{"formula": "acetone adsorbed on Si0.5Ge0.5(100)-(2×1), with one H on each dimer atom", "case": "intact molecule, surface coverage 0.82 nm^-2", "xc": "r2SCAN+rVV10", "remark": "one random arrangement of the alloy; at best metastable, as a reacted form is lower in r2SCAN+rVV10", "d_min(O_ads···Ge_surf), nonbonded [Å]": 3.20}
{"formula": "CO2 on an unpassivated Ge(100) wafer surface, p(2×2) with buckled dimers", "case": "intact molecule, surface coverage 0.78 nm^-2", "xc": "r2SCAN+rVV10", "d_min(O_ads···Ge_surf), nonbonded [Å]": 3.46, "largest C-O bond length change upon adsorption [Å]": 0.001}